DFT-PBEsol predicts that YRh3Sn2 in P6mm has a compression modulus of 136 GPa.

MACE-MPA-0 (machine-learned potential) predicts that MgRhZn in Imma, No. 74 has a V/N of 16 Å^3/atom.

DFT-r2SCAN predicts that Y₂Ir₂In in Immm, No. 71 ((100)-plane biaxial strain: -1.5%) has an a-axis lattice constant of 4.448 Å, a b-axis lattice constant of 5.805 Å, a c of 8.195 Å, a mass density of 10.63 g cm⁻³, an average nearest-neighbor distance ⟨dNN⟩ of 2.737 Å and a min. Ir–1NN distance of 2.553 Å.

DFT-PBEsol gives CaBi₂O₆ in P3̄1m, No. 162 ((0001)-plane biaxial strain: -1%) a V/N of 15 Å^3/atom.

PET-MAD-S 1.6 (machine-learned potential) gives TaPdGe in P6₃mc, No. 186 a C44 of 46.05 GPa, a νH of 0.393, an isotropic aggregate VP of 4.158 km/s, a S-wave velocity of the polycrystalline material of 1.747 km/s and a Debye temperature (elastic) of 233.6 K.

DFT-PBEsol predicts that Ti2Ru4RhAl3 in P4mm has a lowest optical phonon frequency at Γ (imaginary shown as negative) of 74.29 cm^-1, an e-ph resistivity at room temperature (I ∥ ab) of 14.60 uOhm cm, a phonon-limited resistivity along the c axis at room temperature of 20.16 uOhm cm, an electron-phonon interaction constant lambda of 0.313 and an average distance an electron travels between collisions at room temperature of 8.939 nm.

PET-MAD-S 1.6 (machine-learned potential) gives Cd₂Si₂AsP₃ in C2, No. 5 an enthalpy of formation of -0.3 eV per atom.

rVV10 predicts that Hf₃Te₂ in I4/mmm, No. 139 ((001)-plane biaxial strain: +0.75%) (remark: without LO-TO splitting) has a highest-frequency Γ mode without LO–TO splitting of 165 cm^-1.

DFT-HSE06 predicts that CuIn₃N₂S₂ in P4̄m2, No. 115 has a compression modulus of 100 GPa.

mBEEF predicts that Ga2SbS4 in I4/m (+0.8% biaxial strain in the (001) plane) has a V/N of 26 Å^3/atom.

DFT-HSE06 predicts that yttrium hypocarbide electride (+1.6% equibiaxial strain in (0001), other strain components zero) has an electronic density of states near the Fermi level (within about 0.2 eV) of 0.535 states/eV per atom, a Fermi velocity averaged over the Fermi surface of 1.993 10⁵ m/s, an energy relative to the unstrained structure of 7.379 meV atom⁻¹ and a mean in-plane stress σ∥ (positive = tensile) of 3.174 GPa.

DFT-HSE06 predicts that Hf3S in R-3c (remark: without LO-TO splitting) has a highest-frequency Γ mode without LO–TO splitting of 431 cm^-1.

PET-MAD-S 1.6+D3(BJ) (machine-learned potential) predicts that In₂GaAl₂N₅ in Imm2, No. 44 has an enthalpy of formation of -0.8 eV per atom.

LAK gives rock-salt scandium monoselenide ((001)-plane biaxial strain: +2%) a computed electronic band gap of 0.0 eV.

DFT-r2SCAN gives BeZn₃Se₂Te₂ in Pmm2, No. 25 (P = 3 GPa) (remark: without LO-TO splitting) a highest-frequency Γ mode without LO–TO splitting of 498 cm^-1.

DFT (LDA) gives Mg2ZrS2O2 in Cm an enthalpy of formation of -2.2 eV per atom.